formula  symmetry  functional  net magnetic moment [μB/atom]
LaTaON2  I212121  r2SCAN  0.00
Nb5GaSb2  I4/mcm  r2SCAN  0.00
Nb2IrPtSn2  R3m  LDA  0.00
kyawthuite (bismuth antimonate)  -  r2SCAN  0.00
LaTiTaO6  P312  r2SCAN  0.00
Cs2Mg3W4O16  I-42d  r2SCAN  0.00
MgZn3Ti2O8  C2/m  r2SCAN  0.00
Si2As2Te  Imm2  HSE06  0.00
KNaSb2S4  P-1  r2SCAN+rVV10  0.00
Ca3PdO4  Immm  r2SCAN+rVV10  0.00
TlGeI2Br  Pc  r2SCAN+rVV10  0.00
K4HfTe3Cl2  Cmcm  r2SCAN+rVV10  0.00